## YBO2Se (space group Cmc21), Be on B's site
r2SCAN with HSE06 band edges results
charge-state transition level (0/-1) referenced to the VBM: 0.12 eV
charge-state transition level (0/-1) under the CBM: 3.16 eV

## ZnBe3Te4 (space group P-43m), F on Te's site
HSE results
charge-state transition level (+1/-1) referenced to the VBM: 1.46 eV
charge-state transition level (+1/-1) under the CBM: 1.25 eV

## ZrS3 (space group Cmcm), P on the S site, 8g (0.2, 0.91, 0.25)
r2SCAN+rVV10 with HSE06 band edges results
charge-state transition level (0/-1) referenced to the VBM: 1.18 eV
charge-state transition level (0/-1) under the CBM: 0.64 eV

## ordered InAs0.5P0.5 (space group P-4m2), vacant In site
r2SCAN+rVV10 with HSE06 band edges results
remark: further charges may be stable
charge-state transition level (+1/-3) referenced to the VBM: 0.80 eV
charge-state transition level (+1/-3) under the CBM: 0.09 eV

## Ag3PS4 (space group Pmn21), O on S's site, site 2a at 0 0.81 0.16
r2SCAN with HSE06 band edges results
charge-state transition level (0/-2) referenced to the VBM: 1.91 eV
charge-state transition level (0/-2) under the CBM: 0.33 eV

## In3AsSe6 (space group P-1), Mg on In's site, site 2i at 0.35 0.64 0.64
r2SCAN+rVV10 with HSE06 band edges results
charge-state transition level (0/-1) referenced to the VBM: 0.03 eV
charge-state transition level (0/-1) under the CBM: 1.38 eV

## GaN, pair made of a vacant Ga site and Sc on the Ga site
HSE results
remark: Sc_Ga–v_Ga can rearrange into a lower defect
charge-state transition level (+1/0) referenced to the VBM: 0.57 eV
charge-state transition level (+1/0) under the CBM: 2.63 eV
charge-state transition level (0/-1) referenced to the VBM: 1.32 eV
charge-state transition level (0/-1) under the CBM: 1.88 eV
charge-state transition level (-1/-2) referenced to the VBM: 1.81 eV
charge-state transition level (-1/-2) under the CBM: 1.38 eV

## tetragonal MgF2, vacant F site
r2SCAN with HSE06 band edges results
charge-state transition level (+1/0) referenced to the VBM: 6.97 eV
charge-state transition level (+1/0) under the CBM: 2.50 eV
charge-state transition level (0/-1) referenced to the VBM: 8.29 eV
charge-state transition level (0/-1) under the CBM: 1.18 eV

## LaCuOSe (space group P4/nmm), Mg on the La site
HSE results
charge-state transition level (0/-1) referenced to the VBM: 0.04 eV
charge-state transition level (0/-1) under the CBM: 2.68 eV

## GaAl3P4 (space group P-43m), P on Al's site
HSE results
charge-state transition level (+2/+1) referenced to the VBM: 1.36 eV
charge-state transition level (+2/+1) under the CBM: 0.96 eV
charge-state transition level (+1/0) referenced to the VBM: 1.51 eV
charge-state transition level (+1/0) under the CBM: 0.80 eV

## Zr5Ti7O24 (space group Pc), native O interstitial
HSE results
charge-state transition level (+4/+2) referenced to the VBM: 0.40 eV
charge-state transition level (+4/+2) under the CBM: 4.43 eV
charge-state transition level (+2/0) referenced to the VBM: 1.19 eV
charge-state transition level (+2/0) under the CBM: 3.65 eV
charge-state transition level (0/-2) referenced to the VBM: 2.38 eV
charge-state transition level (0/-2) under the CBM: 2.45 eV

## bixbyite In2O3 (space group Ia-3), pair made of Si on the In site and Ga on the In site
HSE results
charge-state transition level (+2/+1) referenced to the VBM: 0.65 eV
charge-state transition level (+2/+1) under the CBM: 1.95 eV

## YF3 (space group P-3c1), interstitial F
HSE results
charge-state transition level (+1/0) referenced to the VBM: 0.32 eV
charge-state transition level (+1/0) under the CBM: 9.70 eV
charge-state transition level (0/-1) referenced to the VBM: 2.28 eV
charge-state transition level (0/-1) under the CBM: 7.74 eV

## CdGeN2 (space group I-42d), vacant N site
HSE results
remark: further charges may be stable
charge-state transition level (+3/+1) referenced to the VBM: 0.56 eV
charge-state transition level (+3/+1) under the CBM: 1.46 eV
charge-state transition level (+1/0) referenced to the VBM: 2.01 eV
charge-state transition level (+1/0) under the CBM: 0.02 eV

## Cu2HgIn2S5 (space group Cm), Mg on In's site, site 2a at 0.79 0 0.81
HSE results
charge-state transition level (0/-1) referenced to the VBM: 0.03 eV
charge-state transition level (0/-1) under the CBM: 0.72 eV

## monoclinic HfO2 (space group P2_1/c), pair made of a H interstitial and In on the Hf site
PBE0 results
charge-state transition level (+1/0) referenced to the VBM: 0.76 eV
charge-state transition level (0/-2) referenced to the VBM: 4.74 eV

## RbBSe3 (space group P2_1/c), Cl on the Se site, atomic position 4e: 0.04, 0.69, 0.86
HSE results
remark: further charges may be stable
charge-state transition level (+1/-1) referenced to the VBM: 1.21 eV
charge-state transition level (+1/-1) under the CBM: 1.29 eV

## BaZn2(AsO4)2 (space group P2_1/c), N on the O site, atomic position 4e: 0.24, 0.08, 0.82
HSE results
charge-state transition level (+1/0) referenced to the VBM: 0.88 eV
charge-state transition level (+1/0) under the CBM: 4.32 eV
charge-state transition level (0/-1) referenced to the VBM: 2.83 eV
charge-state transition level (0/-1) under the CBM: 2.37 eV

## Cs2ZrF6 (space group P-3m1), Er on Zr's site
r2SCAN with HSE06 band edges results
remark: further charges may be stable; 4f levels left out
charge-state transition level (0/-1) referenced to the VBM: 3.39 eV
charge-state transition level (0/-1) under the CBM: 5.82 eV

## Suzuki phase Na6CdCl8, In on the Cd site
HSE results
remark: further charges may be stable
charge-state transition level (+1/-1) referenced to the VBM: 3.80 eV
charge-state transition level (+1/-1) under the CBM: 1.80 eV

## Na2AuSb (space group Cmcm), Ca on the Na site
HSE results
remark: further charges may be stable
charge-state transition level (+1/0) referenced to the VBM: 0.67 eV
charge-state transition level (+1/0) under the CBM: 0.00 eV

## zinc-blende GaAs (space group F-43m), N on As's site next to O on As's site
r²SCAN results
remark: the host may rearrange around N_As–O_As(-1)
charge-state transition level (+1/-1) referenced to the VBM: 0.64 eV

## diamond cubic Si (space group Fd-3m), Al on Si's site next to In on Si's site
r²SCAN results
charge-state transition level (0/-1) referenced to the VBM: 0.38 eV
charge-state transition level (-1/-2) referenced to the VBM: 0.91 eV

## Al2MoO6 (space group P42/mnm), Si on Al's site
r2SCAN with HSE06 band edges results
remark: further charges may be stable
charge-state transition level (+1/0) referenced to the VBM: 1.51 eV
charge-state transition level (+1/0) under the CBM: 0.70 eV

## wurtzite BeTe (space group P6_3mc), F on the Te site
HSE results
remark: further charges may be stable
charge-state transition level (+1/-1) referenced to the VBM: 1.86 eV
charge-state transition level (+1/-1) under the CBM: 1.06 eV

## ordered Ga0.5Al1.5O3 (space group R-3), Co on the Ga site
HSE results
charge-state transition level (+1/0) referenced to the VBM: 0.96 eV
charge-state transition level (+1/0) under the CBM: 5.92 eV
charge-state transition level (0/-1) referenced to the VBM: 2.97 eV
charge-state transition level (0/-1) under the CBM: 3.91 eV
charge-state transition level (-1/-2) referenced to the VBM: 6.65 eV
charge-state transition level (-1/-2) under the CBM: 0.23 eV

## Sr2ZnTiS5 (space group Cmc2_1), vacant S site, site at 0 0.28 0.04, multiplicity 4, Wyckoff letter a
DD-RSH-CAM results
remark: further charges may be stable; By its imaginary polar vibration the perfect crystal would distort at 0 K, and these numbers are for the undistorted form
charge-state transition level (+2/+1) referenced to the VBM: 0.89 eV
charge-state transition level (+2/+1) under the CBM: 0.78 eV

## CaFe2O4-type SrY2O4, vacant O site, 4c (0.49, 0.25, 0.28)
HSE results
remark: further charges may be stable
charge-state transition level (+2/+1) referenced to the VBM: 3.03 eV
charge-state transition level (+2/+1) under the CBM: 2.31 eV
charge-state transition level (+1/0) referenced to the VBM: 4.24 eV
charge-state transition level (+1/0) under the CBM: 1.10 eV

## RbNbO3 (space group P4mm), H interstitial
HSE results
charge-state transition level (+1/0) referenced to the VBM: 3.05 eV
charge-state transition level (+1/0) under the CBM: 0.01 eV

## ZnSeO3 (space group Pnma), O vacancy, site 8d at 0.19 0.08 0.37
DD-RSH-CAM results
remark: further charges may be stable
charge-state transition level (+2/+1) referenced to the VBM: 2.33 eV
charge-state transition level (+2/+1) under the CBM: 4.00 eV
charge-state transition level (+1/0) referenced to the VBM: 2.74 eV
charge-state transition level (+1/0) under the CBM: 3.58 eV
charge-state transition level (0/-2) referenced to the VBM: 4.25 eV
charge-state transition level (0/-2) under the CBM: 2.08 eV

## HfZrO4 (space group Pc), Sc on Hf's site next to Ti on Hf's site, an ordered alloy
HSE results
remark: the host may rearrange around Sc_Hf–Ti_Hf(+1)
charge-state transition level (+1/0) referenced to the VBM: 0.49 eV
charge-state transition level (+1/0) under the CBM: 5.09 eV

## ZrSiO4 (space group I4_1/amd), pair made of Y on the Zr site and Y on the Zr site
r²SCAN results
charge-state transition level (0/-1) referenced to the VBM: 0.08 eV
charge-state transition level (-1/-2) referenced to the VBM: 0.34 eV